Task: estimate the r2SCAN+rVV10 result for the reaction O-H* + MoCl5 → O-MoCl4* + HCl at a full inhibitor layer of phenylphosphonic acid (bound by PhPO3H2 + OH* → PC6H6O3* + H2O; 3.6 per nm²) on amorphous Al2O3 with 7.2 OH per 100 Å² of surface (1.11 nm² supercell) (remark: one patch of a glass that a learned potential made; the slab has a lower form).
Answer: Bader charge on the reacting O atom in the transition state -1.41 e, Bader charge on the reacting H atom in the transition state 0.63 e, Bader charge on the reacting Mo atom in the transition state 2.09 e and Bader charge on the reacting Cl atom in the transition state -0.59 e

Q: What does transition-state theory on rev-vdW-DF2//r2SCAN+rVV10 give for the reaction O-[C3H9Si]* + Ru(EtCp)2 → O-Ru(EtCp)* + [C3H9Si]EtCp (Ru(EtCp)2 = bis(ethylcyclopentadienyl)ruthenium) at a full inhibitor layer of (dimethylamino)trimethylsilane (bound by SiMe3(NMe2) + H* → SiC3H9* + C2H7N; 2.5 per nm²), less one molecule per cell, on a-Si2N2O with NH2, OH and NH surface densities of 1.7, 3.4 and 3.4 nm⁻² (surface cell area 1.18 nm², p = 10 Pa) (remark: not checked against measurements; a higher saddle may lie on the way; from a constrained structure, not a true saddle; its edge-sharing tetrahedra may be unusually reactive; one patch of a glass that a learned potential made; the slab has a lower form; with estimated vibrations)?
A: The common logarithm of the net per-site reaction rate in s⁻¹ at 150 °C, competition from other reactions ignored is -41.5, the common logarithm of the net per-site reaction rate in s⁻¹ at 250 °C, competition from other reactions ignored is -33.9 and the common logarithm of the net per-site reaction rate in s⁻¹ at 350 °C, competition from other reactions ignored is -28.7.

Q: What does optB88-vdW//r2SCAN+rVV10 give for tetrakis(dimethylamido)hafnium adsorbed on a full inhibitor layer of butyl(dimethylamino)dimethylsilane (bound by SiMe2(nBu)(NMe2) + H* → SiC6H15* + C2H7N; 2.5 per nm²), less one molecule per cell, on amorphous HfO2 with 6.7 OH per 100 Å² of surface (1.19 nm² supercell) (remark: not checked against measurements; includes a rearrangement of the surface; one patch of a glass that a learned potential made)?
A: The molecular ΔE_ads (negative for binding) is -0.83 eV.

Task: estimate the HSE06-D3(BJ)//r2SCAN+rVV10 result for Si(NCO)4 adsorbed on a full inhibitor layer of (dimethylamino)trimethylsilane (bound by SiMe3(NMe2) + H* → SiC3H9* + C2H7N; 0.7 per nm²) on methylated amorphous SiO2 (a model of SiOCH), with 2.8 Si-CH3 and 1.4 OH per nm² (1.45 nm² cell) (remark: not checked against measurements; one patch of a glass that a learned potential made; the slab may have a lower form).
Answer: molecular ΔE_ads (negative for binding) -0.85 eV